Calculations on the (100) surface of Ir8Rh [I4/mmm] (12.2 Å film) with HSE yield an electronic density of states near the Fermi level (within about 0.2 eV) of 0.851 states/eV per atom.